Calculated properties

Crystal  System  Method  Remark  Principal ²⁹Si hyperfine value (smallest in size) [MHz]  Principal ²⁹Si hyperfine value (middle in size) [MHz]  Principal ²⁹Si hyperfine value (largest in size) [MHz]
Si  vanadium at an interstitial site paired with gold on a lattice site, charge -1, spin 3/2, about C3v symmetry, nucleus: Si with 4 Si at 2.32 to 2.36 Å, 4.81 Å from the atom with the most spin, mean of 3 alike  HSE06  sensitive to the k-mesh; the isotropic part lacks core polarization  -13.7  -14.0  -15.5